Calculations on a C atom (in C5H9N2, which has no bond to the surface; bonded to H and 2 N) of reacted 1,3-dimethylimidazol-2-ylidene (turned into C5H9N2 (with H from the slab, with no bond to the surface)) on amorphous SiO2 with 4.1 OH per nm² (coverage 0.69 per nm²) with PBEsol ΔSCF on r2SCAN+rVV10 geometries (remark: its lab check passed, but had no case like this; one small patch, and a learned potential made the glass; the surface is metastable, as it has a lower form; other products may be lower) yield a C 1s core-electron binding energy (CEBE) from the adsorbate-free substrate's vacuum level on a scale anchored to one measured line of 292.95 eV.